DFT results

LDA run on SnSiS4 (P-4m2, #115) finished: bulk modulus = 38 GPa
PBEsol run on CsKCl2 (R-3m, #166), +0.5% biaxial strain in the (0001) plane finished: lowest optical phonon at the zone centre (negative if imaginary) = 68.54 cm⁻¹, mean electronic relative permittivity = 2.466, long-wavelength refractive index (mean over directions) = 1.571, birefringence (extraordinary less ordinary index) = 0.006
PBE run on In3P2As (P3m1), +1.5% biaxial strain in the (0001) plane finished: lowest optical phonon at the zone centre (negative if imaginary) = 38.18 cm⁻¹
LDA run on Ba2CaTi3O9 (P4/mmm, #123), +0.5% biaxial strain in the (001) plane finished: calculated band gap = 1.6 eV